a single Co adatom on Al(111) with Mg in a quarter of its top layer by r2SCAN+rVV10 (remark: the adatom is metastable, as it's lower once it enters or rearranges the surface; functionals disagree on its spin; the added element's arrangement is assumed) → distance to the closest Al atom at the energetically most favorable site 2.35 Å, vertical adatom height in the most favourable adsorption site, referenced to the clean surface's outermost atom 1.21 Å, adatom spin moment magnitude (Hirshfeld) at the preferred adsorption site 1.84 Bohr magnetons